Calculated properties

β-Si3N4(0001) with NH2 and NH coverages of 6.0 and 6.0 nm⁻², band of the Si-N stretch of NH2 bonded to Si (mixed with the motion of the slab's own bonds; 5 modes per cell) at the reacting site before the step N-H* + Hf(NEtMe)4 → N-Hf(NEtMe)3* + HNEtMe, 1.5 nm² cell | rev-vdW-DF2 (remark: such values missed their lab check in r2SCAN+rVV10) | intensity-weighted band center in the harmonic approximation: 809 cm^-1
clean NiO(100) surface, etch step CF3I(g) → CF3 (near the surface, with no covalent bond to it) + I (on 2 Ni) (CF3I breaking its C-I bond), 1.38 nm² cell | RPBE//r2SCAN+rVV10 (remark: not checked against measurements; no Hubbard U; other bonds change too) | reaction energy ΔE for the same dissociation step (most stable product found relative to the isolated reactants, possibly bonded differently than in the equation): -0.78 eV
gaseous PHBr2, name: dibromophosphine | binary-encounter-Bethe (BEB) theory on Hartree-Fock orbitals with an ωB97M-V threshold (remark: this method missed its lab check) | peak electron-impact total ionization cross section (TICS): 11.6 Å²
amorphous Ga-Zn oxide (Ga:Zn = 5:1), Zn atom (bonded to 4 O; 3.07 Å from the defect) at interstitial H (charge +1; as a hydroxyl; nearest metals Ga at 2.4 Å, Ga at 2.4 Å, Ga at 2.5 Å, Ga at 2.9 Å and Zn at 3.1 Å) | r2SCAN (remark: such values missed their lab check; a learned potential made the glass) | ⁶⁷Zn quadrupole coupling constant (C_Q): -16.1 MHz | asymmetry parameter η of the electric field gradient tensor: 0.39